Calculations on a (11-20)-oriented VB3 surface [R-3m, no. 166] (d_slab = 5.8 Å) with r2SCAN+D3(BJ) yield a density of states within about 0.2 eV of the Fermi level of 0.303 states/eV per atom. Calculations on a neutral K interstitial (K_i) in WAs2 [C2/m, no. 12] (36-atom supercell, As-rich conditions) with optPBE-vdW (remark: doubtful: it includes the strain energy of another functional's geometry) yield a defect formation energy of 8.3 eV.